DD-PBE0 on HSE06 geometries gives Os on the Al site (OsAl) in aluminum nitride (charge 0, spin 1/2, about Cs symmetry, nucleus: Al with 4 N at 1.88 to 1.90 Å, 3.15 Å from the atom with the most spin, mean of 2 alike) a ²⁷Al quadrupolar coupling constant of -1.83 MHz and a ∫(ρ↑ − ρ↓) dV over the atom's Voronoi cell of 0.007 electrons.